Calculated properties

When an In atom (neighbours O at 2.05, 2.10, 2.14, 2.16, 2.41 and 2.60 Å; nearest metal Zn at 2.91 Å; 3.26 Å from the defect) at interstitial H (charge +1; as a hydroxyl; nearest metals Zn at 2.3 Å, In at 2.5 Å, Zn at 2.8 Å, In at 2.9 Å and Zn at 3.1 Å) in a-InGaZnO4 obtained at a quenching rate of 270 K ps⁻¹ is calculated with HSE06 ΔSCF on r2SCAN geometries (remark: not checked against measurements; a learned potential made the glass; without the cell's charged background, about 0.2 eV higher per unit of positive charge), the In 3d core-level binding energy shift relative to the In average in the defect-free film is 0.24 eV.